mBEEF run on Si2 Sn3 Y2 in C2/m finished: density of states within about 0.2 eV of the Fermi energy = 0.429 states/eV per atom
r²SCAN run on Pd1 Pt6 in C2/m finished: density of states within about 0.2 eV of the Fermi energy = 1.748 states/eV per atom